DFT results

Fe on Ba's site in rhombohedral BaTiO3 in R3m was studied in HSE06, where its shortest Fe–O bond length, q = +2 equals 1.80 Å, its off-center distance of the Fe dopant, charge state +2 equals 1.37 Å, its shortest Fe–O bond length, q = +1 equals 1.85 Å, its off-center distance of the Fe dopant, charge state +1 equals 1.44 Å, its shortest Fe–O bond length, q = 0 equals 2.05 Å and its off-center distance of the Fe dopant, charge state 0 equals 1.12 Å. A substitutional iron impurity at the zirconium site (Fe_Zr) in ZrHfO₄ in Cmmm, orthorhombic was studied in HSE06 (remark: this charge state isn't settled), where its shortest Fe–O bond length, q = -2 equals 2.11 Å and its off-center distance of the Fe dopant, charge state -2 equals 0.00 Å.